DFT results

monoclinic In₆GaBi₂ (space group C2/m) / HISS / computed bandgap 0.00 eV